Computed values

DFT (r2SCAN) run on Ge2Si (Cmc21), (110) surface, 11.8 Å film, hydrogen-capped finished: surface formation energy with respect to the bulk and H2 molecules = 0.300 J/m^2
r²SCAN+rVV10 run on GeSi5 (P21/m), (010) surface, 7.7 Å film, hydrogen-capped (remark: doubtful: it includes the strain energy of another functional's geometry) finished: surface formation energy with respect to the bulk and H2 molecules = 0.267 J/m^2